second intermediate in the aqueous cleavage of the Si-Si bond of Si(SiH3)(PH2)(OH)-SiH3 (a cluster model of silicon with phosphorus) by OH⁻, 3 further explicit waters, etchant at 1 mol/L, associative path; at this point: with the bond broken and a new group on the center by B3LYP-D4/C-PCM -> Si-Si distance (bond to the leaving group) 4.168 Å
a-InGaZnO$_{4}$ obtained at a quenching rate of 270 K ps⁻¹, Ga atom (bonded to 4 O at 1.83 to 1.88 Å), quenched sample no. 2, free of defects by HSE06 on r2SCAN geometries (remark: such values missed their lab check; a learned potential made the glass) -> quadrupole coupling C_Q of ⁷¹Ga -9.6 MHz
a 5-atom Sb cluster on a free monolayer of MoS2, with one top S in 16 missing, lowest form found, unreacted with the surface by r2SCAN+rVV10 (remark: this method missed its lab check) -> binding energy per atom against free atoms (positive if bound) 2.63 eV
CO incorporated substitutionally on the selenium sublattice of a free-standing InSe monolayer by DFT-HSE06 (remark: the same atoms are lower as another defect; a lower bound, as the guest's own compounds aren't counted; not checked against measurements) -> formation energy when neutral (In-rich, with C from graphite and O from O2 gas) 0.76 eV, formation energy when neutral (Se-rich, with C from graphite and O from O2 gas) 2.05 eV
TiRu (Pm$\bar{3}$m), V_Ti–H complex, H coordination: 2 Ru + 2 Ti by PBEsol on rescaled r2SCAN geometries (remark: not checked against measurements) -> binding energy of interstitial H to the vacancy (positive if they attract, without zero-point energy) 0.93 eV
single Ru adatom on the Co_0.75Ge_0.25 top layer of Co(0001) by RPBE (remark: functionals disagree on its spin; the added element's arrangement is assumed) -> distance to the nearest Co atom (at the easiest hop's saddle) 2.26 Å, height above the clean surface's outermost atom (at the easiest hop's saddle) 1.48 Å, Bader charge (at the easiest hop's saddle) -0.17 e, magnitude of its Hirshfeld spin moment (at the easiest hop's saddle) 1.67 μB
clean ($\bar{1}$11)-oriented monoclinic HfO$_{2}$ surface, surface Hf atom (bonded to 6 O, and to Cl of the adsorbate; 1.2 Å below the adsorbate-free surface's top heavy atom; one of 5 alike) beside reacted Si2Cl6 (split into Cl4Si2 (on Hf and O) and 2 × Cl (on Hf)), adsorption density 0.76 nm⁻² by HSE06 ΔSCF on r2SCAN+rVV10 geometries (remark: its lab check passed, but had no case like this; other products may be lower; less sure for a transition metal in a compound) -> core-level Hf 4f7/2 binding-energy shift (relative to the substrate's own line) 0.17 eV
Al$_{3}$Ni$_{2}$ (P$\bar{3}$m1), Ni-on-Al antisite (Ni$_\text{Al}$), Al site with multiplicity 1 and Wyckoff letter a by r2SCAN + defect scattering theory (remark: not checked against measurements) -> residual resistivity in the dilute limit (averaged over directions) 20.3 μΩ cm per at.%, residual resistivity in the dilute limit (along a) 17.0 μΩ cm per at.%, residual resistivity in the dilute limit (along c) 26.9 μΩ cm per at.%
Si(nPr)(OMe)3 adsorbed on amorphous SiO2 with 4.1 OH per nm², coverage 0.69 per nm², intact by r2SCAN+rVV10 (remark: one small patch, and a learned potential made the glass; the surface is metastable, as it has a lower form) -> net Bader charge on the adsorbate 0.08 e, vacuum level shift on adsorption -0.29 eV
HF adsorption on fluorinated β-Ga$_{2}$O$_{3}$(010) (2.9 F_t and 8.7 F_br per nm²), adsorbed without dissociation, 0.73/nm² by HSE06-D3//r2SCAN+rVV10 (remark: not checked against measurements; the surface is metastable, as it has a lower form) -> adsorption energy (negative if bound) -1.18 eV
the reaction cyclo[C(CHCH2)CCCHCH]* → cyclo[C(CHCH)CCCHCH]* + H* on Ru(10-15) by RPBE//rev-vdW-DF2 (remark: not checked against measurements) -> reaction energy (each species adsorbed separately) 0.18 eV
pristine iridium (111) substrate, Si atom (in C2H6NSi; bonded to N, and to 3 Ir of the surface) of reacted SiH3(NMe2) (split into C2H6NSi (on Ir) and 3 × H (on Ir)), adsorption density 0.98 nm⁻² by r2SCAN+rVV10 (remark: other products may be lower) -> bond length Si-N 1.68 Å, shortest bond length Si-Ir (to the surface) 2.29 Å, longest bond length Si-Ir (to the surface) 2.32 Å, height above the adsorbate-free surface's top heavy atom 1.8 Å
elementary step W(CH$_{3}$)$_{3}$(CH)* + * → W(CH$_{3}$)$_{3}$* + CH* on W(110) by optB88-vdW//rev-vdW-DF2 (remark: the same calculation in rev-vdW-DF2 missed its lab check) -> activation barrier from the adsorbed reactant 0.54 eV
sodium–lead neutral-atom pair in isolation, energies in the center-of-mass system, collision at zero impact parameter, lowest state found by scalar-relativistic ωB97M-V (remark: not checked against measurements; lacks spin-orbit coupling, which matters here) -> distance of closest approach (at 1 eV) 2.114 Å, distance of closest approach (at 3 eV) 1.921 Å, distance of closest approach (at 10 eV) 1.620 Å, distance of closest approach (at 30 eV) 1.331 Å, distance of closest approach (at 100 eV) 1.043 Å
vacancy-compensated Sr-doped Hf$_{0.75}$Zr$_{0.25}$O$_{2}$ (monoclinic, P21/c) with 3.12% Sr on cation sites and 1.56% vacancies on O sites, σ = 0, single SQS configuration, Hf$_{23}$Zr$_{8}$SrO$_{63}$ by DFT-HSE06 (remark: not checked against measurements) -> shortest edge of the pseudocubic cell 5.145 Å, middle edge of the pseudocubic cell 5.195 Å, longest edge of the pseudocubic cell 5.319 Å
single zinc solute atom on a substitutional site 1.8 Å below the (100) surface of rhodium by r2SCAN+rVV10 on rescaled rev-vdW-DF2 geometries (remark: the same calculation in rev-vdW-DF2 missed its lab check on pure metals) -> substitution energy (Zn taken from solid Zn, Rh returned to solid Rh) -0.58 eV, segregation energy (from the like site 3.7 Å deep, negative if this site is favored) -0.15 eV
Langmuir–Hinshelwood reaction AlCl3* + Ti(N(CH3)2)2Cl2* → AlCl4* + Ti(N(CH3)2)2Cl* on the Al-terminated (110) facet of γ-phase TiAl by rev-vdW-DF2 (remark: further bonds break past the saddle) -> Ti-Cl distance in the transition state (breaking bond) 3.12 Å, Cl-Al distance in the transition state (forming bond) 2.57 Å, magnitude of the transition state's imaginary frequency (rigid slab) 83 cm-1, net Bader charge on the adsorbate in the transition state -3.15 e, zero-point correction to the forward barrier -0.02 eV
aqueous cleavage of the In-O bond of [In(OH)3-OSi(OH)3]⁻ (a cluster model of a silicate of In) by F⁻, 3 additional explicit water molecules, 1 M etchant, pathway in which the metal first binds the incoming group by ωB97M-V/C-PCM//B3LYP-D4 (remark: this method missed its lab check; continuum solvation is poor at so high a charge; includes the metal's uptake of water; the metal may hold too few waters; forms with a further bridge, which can be much lower, were left out) -> Gibbs energy of the product complex relative to the separated reactants (25 °C) 8.2 kJ/mol
beryllium–sulfur neutral-atom pair in isolation, lowest unrestricted SCF solution located by scalar-relativistic r2SCAN -> net number of unpaired spins (0.7 Å apart) 0.00, net number of unpaired spins (0.8 Å apart) 0.00, net number of unpaired spins (0.9 Å apart) 0.00, net number of unpaired spins (1 Å apart) 0.00, net number of unpaired spins (1.1 Å apart) 0.00, net number of unpaired spins (1.2 Å apart) 0.00
the aqueous cleavage of the Si-O bond of Si(OSiH3)2(OH)-OSiH3 (a cluster model of SiO2) by H2O2 (keeping its O-O bond), 3 further explicit waters, etchant at 1 mol/L, associative path by ωB97M-V/C-PCM//B3LYP-D4 (remark: this method missed its lab check) -> Gibbs energy of the reactant complex relative to the separated reactants (25 °C) 25.5 kJ/mol, Gibbs energy of the first intermediate relative to the separated reactants (adduct, 25 °C) 81.4 kJ/mol, Gibbs energy of the second transition state relative to the separated reactants (H transfer, 25 °C) 87.2 kJ/mol, Gibbs energy of the second intermediate relative to the separated reactants (adduct, 25 °C) 79.9 kJ/mol, Gibbs energy of the third transition state relative to the separated reactants (Si-O breaks, 25 °C) 83.1 kJ/mol, Gibbs energy of the product complex relative to the separated reactants (25 °C) 45.0 kJ/mol
RuAl (Pm-3m), antisite disorder, long-range order parameter 0.00, where 1 is ordered and 0 random by DFT-PBEsol (remark: a cell changed shape, which a film might not allow) -> root-mean-square displacement of the atoms from their lattice sites 0.41 Å, largest principal strain against the perfect crystal at equal volume (in any cell, uncertain by up to 2 points) 10.6 %
AlN(10$\bar{1}$0) surface with each top-layer Al capped by one NH$_{2}$ and each top-layer N by one H, band of the umbrella of CH3 bonded to C (mixed with the wag of CH2 bonded to C and N; 4 modes per cell) at the reacting site after the step N-H* + Hf(NEtMe)4 → N-Hf(NEtMe)3* + HNEtMe, A$_{cell}$ = 0.9 nm² by r2SCAN+rVV10 (remark: noisy force constants; the product may have lower forms) -> harmonic wavenumber (intensity-weighted mean) 1381 cm-1
potassium–rhodium neutral-atom pair in isolation, most stable electronic state found, E = 0 for the dissociated atoms by scalar-relativistic r2SCAN (remark: not checked against measurements) -> interaction energy (1.2 Å apart) 43.59 eV, interaction energy (1.3 Å apart) 27.13 eV, interaction energy (1.4 Å apart) 16.43 eV, interaction energy (1.5 Å apart) 9.535 eV, interaction energy (1.6 Å apart) 5.189 eV, interaction energy (1.8 Å apart) 1.020 eV
hafnon (hafnium orthosilicate), F interstitial (F$_\text{i}$) by DFT-HSE06 (remark: a lower state may be missing; the host's gap may be too narrow; this method missed its lab check) -> transition level above valence band (+2/+1) 0.81 eV, transition level below conduction band (+2/+1) 6.41 eV, transition level above valence band (+1/-1) 2.19 eV, transition level below conduction band (+1/-1) 5.02 eV
magnesium- and hafnium-codoped wurtzite GaN, with 12.5% and 12.5% of cation sites occupied, respectively, zero stress, single Ga$_{36}$Mg$_{6}$Hf$_{6}$N$_{48}$ SQS, lowest-energy unconstrained switching path found, 48 f.u. reversed by DFT-PBEsol (remark: not checked against measurements) -> switching barrier 83.3 meV per formula unit
gaseous Hf(CH3)2Cp2, 10 Pa in N$_{2}$ diluent (100 Pa) by unimolecular rate theory on ωB97M-V//PBE0-D3(BJ) (remark: this method missed its lab check on main-group rates; faster routes may be missing) -> log10 of the total one-step unimolecular decomposition rate in s⁻¹ (100 °C) -14.4, log10 of the total one-step unimolecular decomposition rate in s⁻¹ (200 °C) -8.7, log10 of the total one-step unimolecular decomposition rate in s⁻¹ (300 °C) -5.1, log10 of the total one-step unimolecular decomposition rate in s⁻¹ (400 °C) -2.4, temperature at which the total one-step unimolecular decomposition rate reaches 0.01 s⁻¹ 420 °C
gallium(III) arsenide (GaAs), Ag at the Ga position (Ag$_\text{Ga}$), q = -2 by DFT-r2SCAN -> on-site force constant of Ag (in any direction) 6.1 eV/Å²
parallel bilayer WS$_{2}$ on the sliding pathway with initial state AbA BcB and final state AbA CaC, under -2% biaxial strain, stacking listed bottom to top, anions in uppercase by rev-vdW-DF2 (remark: not checked against measurements; sensitive to the choice of valence shells) -> energy of a shear domain wall (Frenkel-Kontorova model) 1.029 eV/nm, energy of a tensile domain wall (Frenkel-Kontorova model) 1.629 eV/nm, width of a tensile domain wall (Frenkel-Kontorova model) 7.21 nm
Ga-Zn-O in the amorphous phase (Ga:Zn at. ratio 5:1), O atom (neighbours Ga at 1.81 Å (which has 3 O), Ga at 1.88 Å (4 O), Ga at 1.97 Å (5 O); 1.94 Å from the defect) at an O vacancy (charge +1; the missing O was bonded to 3 Ga; nearest metals Ga at 1.7 Å, Ga at 1.7 Å, Ga at 1.9 Å, Ga at 3.2 Å and Zn at 3.3 Å) by HSE06 on r2SCAN geometries (remark: not checked against measurements; a learned potential made the glass; this form is never the stable one in HSE06) -> isotropic ¹⁷O hyperfine coupling -42.1 MHz, principal ¹⁷O hyperfine value (smallest in size) -25.8 MHz, principal ¹⁷O hyperfine value (middle in size) -26.4 MHz, principal ¹⁷O hyperfine value (largest in size) -74.0 MHz
gas-phase ion-pair formation e⁻ + Ru(allyl)2(CO)2 → Ru(allyl)(CO)2⁻ + allyl⁺ + e⁻ by B2GP-PLYP-D3(BJ)//ωB97X-D3(BJ) (remark: not checked against measurements) -> thermochemical threshold energy at 0 K 8.47 eV
bare TiC(100) surface, HfCl4 adsorbed on a full inhibitor layer of butanethiol (bound by BuSH → C4H9S* + H*; 2.5 per nm²), less one molecule per cell,, slab cell with a surface area of 1.21 nm² by transition-state theory on r2SCAN+rVV10 (remark: not checked against measurements; with estimated vibrations) -> Arrhenius activation energy of molecular desorption (250 °C) 2.89 eV, log10 of the prefactor of molecular desorption in s⁻¹ (250 °C) 17.7, log10 of the rate constant of molecular desorption in s⁻¹ (150 °C) -16.7, log10 of the rate constant of molecular desorption in s⁻¹ (250 °C) -10.1, log10 of the rate constant of molecular desorption in s⁻¹ (350 °C) -5.6
nickel–xenon neutral-atom pair in isolation, lowest electronic state identified by scalar-relativistic r2SCAN -> energy of the next electron configuration found above the lowest (2.2 Å apart) 0.09 eV, energy of the next electron configuration found above the lowest (2.4 Å apart) 0.19 eV, energy of the next electron configuration found above the lowest (2.6 Å apart) 0.16 eV, energy of the next electron configuration found above the lowest (2.8 Å apart) 0.14 eV